Q: What does transition-state theory on RPBE//r2SCAN+rVV10 give for the etch step (*Si)SiF3 + HF(g) → *SiH + SiF4(g) (HF breaking the last Si-Si back bond; once the site has reacted with 2 F2; Ge in place of one of the site's Si neighbours) on Si(100)-(2×1):F with one F on each dimer atom (A = 1.18 nm² per surface cell) (remark: r2SCAN+rVV10 missed its lab check on barriers)?
A: The log10 of the pseudo-first-order rate constant in s⁻¹ per free site, from the gas at 1 Torr and 25 °C is -23.2, the log10 of the pseudo-first-order rate constant in s⁻¹ per free site, from the gas at 1 Torr and 250 °C is -12.3 and the log10 of the pseudo-first-order rate constant in s⁻¹ per free site, from the gas at 1 Torr and 600 °C is -6.5.